- TiTaRe2Mo4 (space group R-3m): DFT (PBEsol) bulk modulus 280 GPa
- FeAu3 (space group Pmmn), on the lattice of TaAu3: DFT (PBEsol) mean distance to the nearest neighbour 2.791 Å, mean distance from the Fe site to its 12 nearest neighbours 2.877 Å
- MgLa2SnO6 (space group R-3): HSE06 hybrid DFT lowest optical phonon at the zone centre (negative if imaginary) -40.03 cm⁻¹
- CoAuSn2 (space group P-3m1): r2SCAN meta-GGA formation energy -0.04 eV/atom
- Ba3ZnN2O (space group P4/mmm): evGW0@r²SCAN calculated smallest direct gap 1.253 eV
- Ga2AlSb3 (space group I-4m2), +2.4% uniaxial deformation along [100]: r2SCAN meta-GGA energy relative to the unstrained cell 4.307 meV/atom, uniaxial stress, positive in tension 1.978 GPa
- CuAgHgSnSe2Te2 (space group C2), +1.6% equibiaxial strain in (010): PET-OMat-S (machine-learned potential) (remark: without LO-TO splitting) highest zone-center phonon 188 cm-1
- Mg4STe3 (space group R3m): MACE-MPA-0 (machine-learned potential) formation energy -0.98 eV/atom
- lithium peroxide (LiO) (space group P-6m2), P = 12 GPa: r2SCAN meta-GGA (remark: doubtful) mean lattice thermal conductivity at 300 K 17.75 W/(m K), lattice thermal conductivity along the c axis at 300 K 17.75 W/(m K), mean lattice thermal conductivity at 300 K with a single isotope of each element 17.98 W/(m K)
- CsRbLi4Cl6 (space group C2/m): PET-MAD-S 1.6 (machine-learned potential) volume 23.7 Å³/atom
- Ag3SbTe4 (space group C2/m): DFT (PBEsol) calculated band gap 0.00 eV
- Ba2CdIn (space group Immm): BEEF-vdW density of states within about 0.4 eV of the Fermi level 0.748 states/eV per atom
- IrCu2Al (space group I4/mmm): WC calculated band gap 0.00 eV
- Cs2AgCl (space group Cmcm): AM05 (remark: doubtful: it includes the strain energy of another functional's geometry) formation energy -0.88 eV/atom
- CN (space group Pnnm), -1.5% equibiaxial strain in (010): HSE06 hybrid DFT calculated band gap 5.47 eV
- BaSnO3 (space group Pnma): DFT (PBEsol) static dielectric constant 13.4 [lab value: BaSnO3 (cubic perovskite, Pm-3m): static permittivity 18]